Computed values

With r2SCAN+D4, we obtain for PHCl2 (P-1, triclinic) a calculated direct band gap of 3.28 eV. Calculations on AgS4 (C2, monoclinic) with DFT (PBE) yield a calculated direct band gap of 1.57 eV. Calculations on NaTaS2 (P-6m2, hexagonal) with HSE06 hybrid DFT yield a calculated direct band gap of 1.95 eV. Calculations on Cs3AuSe2 (R-3c, rhombohedral) with HSE06 hybrid DFT yield a calculated direct band gap of 2.77 eV, a calculated density of 4.60 g/cm³ and an E_hull (compound itself excluded from the hull) of -59 meV per atom. With HSE06 hybrid DFT, we obtain for P3H5F10 (P1, triclinic) a calculated direct band gap of 8.77 eV. With HSE06 hybrid DFT, we obtain for KMoO2(AsO4) (C2/c, monoclinic) a calculated direct band gap of 4.56 eV. With HSEsol, we obtain for Na2CdSnS4 (I-4, tetragonal) a calculated direct band gap of 3.00 eV, a calculated density of 3.22 g/cm³ and an E_hull (compound itself excluded from the hull) of 27 meV per atom. Calculations on LiNiRuO4 (P2/c) with r2SCAN+U yield a calculated direct band gap of 1.04 eV.